Computed values

crystal, space group, system, theory, remark, ΔEf [eV/atom]
Rh3Ni3Ru2Al8, "P4/mmm, No. 123", P4/mmm atomic arrangement with 67% mixed pairs, r2SCAN meta-GGA, -, -0.9
Ni3SbI3, Pm, -, optB88-vdW, -, -0.1
Ga4AlBAs6, "P3m1, No. 156", -, DFT (PBEsol), -, -0.2
Ba2Mg4GaSn3, "P-4m2, No. 115", -, r2SCAN meta-GGA, -, -0.5
ordered Sn0.25Si0.75Se2, "C2, No. 5", -, HSE06 hybrid DFT, -, -0.5
GaBiN, "R-3m, No. 166", -, rev-vdW-DF2, -, -0.1
Ca2CoO3, "C2/m, No. 12", -, DFT (PBEsol), not the ground state, -2.2
Ba2PdSe, "R-3m, No. 166", -, DFT (PBEsol), -, -1.1
TiPtSi2, "Pmmm, No. 47", -, r2SCAN meta-GGA, -, -0.5
InSbTe2, P4/mmm, -, DFT (PBEsol), -, -0.2
ZrSi4C5, "R3m, No. 160", -, DFT (PBEsol), -, -0.1
Nb2Sn3Pb, Fdd2, -, DFT (PBEsol), -, -0.1